Calculated properties

dehydrated a-SiO2 (1.4 free OH nm⁻², strained and exposed Si), reaction AsH3 → AsH2* + H* (opening one of the surface's Si-O bonds), at a gas pressure of 10 Pa, in a 1.45 nm² simulation cell by transition-state theory on optB88-vdW//r2SCAN+rVV10 (remark: r2SCAN+rVV10 missed its lab check on sticking probabilities; one patch of a glass that a learned potential made; the product can fall back, so it assumes a further step that takes 1 s; the slab has a lower form; with estimated vibrations) => log10 of net reaction events per site per second at 150 °C, disregarding competing reactions -8.3, log10 of net reaction events per site per second at 250 °C, disregarding competing reactions -6.6, log10 of net reaction events per site per second at 350 °C, disregarding competing reactions -6.4, log10 of net reaction events per site per second at 450 °C, disregarding competing reactions -6.9